Computed values

compound, space group, system, method, remark, substitutional energy [eV]
2H-SiC, "P6₃mc, no. 186", "B replacing C, (0001)-oriented, in-plane biaxial strain of +1.5%, 1 of 18 sites doped", RPBE+D3, doubtful: it includes the strain energy of another functional's geometry, 2.10
PbTe, "Fm-3m, no. 225", "Bi replacing Te, 1 in every 16 substituted", BLYP, doubtful: it includes the strain energy of another functional's geometry, 1.62
HfTaAlC, P-3m1, "N substituting for C (next to 6 Ta), 1 in 8", LAK, doubtful: it includes the strain energy of another functional's geometry, -0.27
zinc-blende AlP, "F-43m, no. 216", "As replacing P, 1 in every 16 substituted", PW91, -, 0.35